Calculated properties

* 4H-SiC(0001) with single-bilayer steps and hydrogen passivation everywhere but the reaction site, reaction Si2H6(g) → SiH3* + SiH3* (dissociative adsorption; SiH3 goes to the C atom and SiH3 to the Si atom) at an atom of a step's edge and a top atom bonded to it (bare C and bare Si), 2.62 nm² cell: r2SCAN+rVV10 zero-point correction to the adsorption energy before reaction 0.05 eV, zero-point correction to the reaction energy (from the separated reactants to the product) 0.12 eV
* SiOCH, modeled as methylated amorphous SiO2 with 2.8 Si-CH3 and 1.4 OH per nm², reaction O-H* + Hf(NMe2)4 → O-Hf(NMe2)3* + HNMe2 (Hf(NMe2)4 = tetrakis(dimethylamido)hafnium), 1.45 nm² cell, gas at 10 Pa: transition-state theory on r2SCAN+rVV10 (remark: this method missed its lab check on sticking probabilities; an upper limit; no saddle was found; one patch of a glass that a learned potential made; the slab may have a lower form) log10 of the net rate per site in s⁻¹, ignoring competing reactions (150 °C) 4.1, log10 of the net rate per site in s⁻¹, ignoring competing reactions (250 °C) 4.1, log10 of the net rate per site in s⁻¹, ignoring competing reactions (350 °C) 4.0, log10 of the net rate per site in s⁻¹, ignoring competing reactions (450 °C) 4.0
* one Zr atom on free-standing monolayer h-BN with an isolated B vacancy, rim-substituted by 3 O atoms: HSE06+rVV10 on r2SCAN+rVV10 geometries (remark: not checked against measurements; a trap on the path costs more to leave; the highest hop lies on one face, not in the crossing; assumes that the spin changes freely) barrier to pass through the sheet from where it lands 1.21 eV
* (2×1) Si(100) with one fluorine atom chemisorbed on each atom of the surface dimers, etch step (*Si)2(*SiF)SiF + H2O(g) → (*Si)2SiF(OH) + *SiHF (H2O breaking the Si-Si dimer bond), 1.18 nm² cell: r2SCAN+rVV10 (remark: not checked against measurements) adsorption energy before reaction (negative if bound) -0.53 eV, reaction energy (from the separated reactants to the product) -1.37 eV
* Mo(NH2)Cl4 adsorbed on Mo/N-terminated β-Mo2N(001): rev-vdW-DF2 (remark: this method missed its lab check) formation energy (against Mo(s), HCl(g), NH3(g) and H2(g)) -7.21 eV
* noncentrosymmetric orthorhombic Pca2₁ polymorph of HfO2, (101) film at -1% biaxial strain, uniform polarization reversal with the polar and spacer layers swapping roles: r2SCAN+rVV10 mean travel of the anions relative to the cations 0.586 Å, effective charge of an anion over its travel -1.95 e
* surface reaction CH3I* → CH3* + I* on the Al-terminated γ-TiAl(110) surface: optB88-vdW//rev-vdW-DF2 (remark: not checked against measurements) reaction energy (each species adsorbed separately) -1.17 eV
* amorphous InGaZnO4 with a low mass density of 5.24 g cm⁻³, Zn atom (bonded to 5 O; 3.65 Å from the defect) at an O vacancy (charge 0; the missing O was bonded to 2 Ga and 2 Zn; nearest metals Ga at 1.5 Å, Ga at 1.6 Å, Zn at 2.5 Å, Zn at 3.3 Å and Zn at 3.6 Å): r²SCAN (remark: such values missed their lab check; a learned potential made the glass) quadrupole coupling C_Q of ⁶⁷Zn 8.6 MHz, field-gradient asymmetry η 0.21